With r2SCAN with HSE06's shift, we obtain for amorphous germanium-tellurium-selenium (40 at.% Ge, 39 at.% Te and 21 at.% Se) (remark: a learned potential made the glass; this method failed a lab check: Tauc gap, between like materials) a calculated Tauc gap of 0.573 eV.

With r2SCAN+rVV10, we obtain for amorphous Si72Al19B9 oxide (remark: a learned potential made the glass) a density of 2.287 g/cm³, a Young's modulus of 70.0 GPa, a mean coordination of the cations of 3.93, a mean bond length of 1.625 Å and a formation energy of -2.95 eV/atom.

Calculations on amorphous Ge18Sb12As8Se62 with r2SCAN with HSE06's shift (remark: a learned potential made the glass; this method failed a lab check: Tauc gap, between like materials) yield a calculated Tauc gap of 1.68 eV.

Calculations on a-In$_{20.5}$Sn$_{9.7}$Si$_{3.7}$Al$_{3.4}$O$_{62.7}$ with DFT-r2SCAN (remark: a learned potential made the glass) yield a static dielectric constant of 13.5.